DFT results

At the PBEsol+SOC level, Ca2Fe3CoSi4 (C222) shows a net magnetic moment of 0.30 μB per atom.